First-principles data

With RPBE, we obtain for a cluster of 6 Pt atoms on the bare TiN(100) surface (unreacted with the surface) (remark: the same calculation in r2SCAN+rVV10 missed its lab check; a larger cell may hold a lower, longer shape) an energy of the heaped or upright form less the flat-lying form of 0.39 eV.
Calculations on a 2-atom Pd cluster on the hydroxylated α-Al2O3(0001) surface (bridging OH density 15.3 nm⁻²) (unreacted with the surface) with PBEsol (remark: the same calculation in r2SCAN+rVV10 missed its lab check) yield an energy of the heaped or upright form less the flat-lying form of 0.24 eV.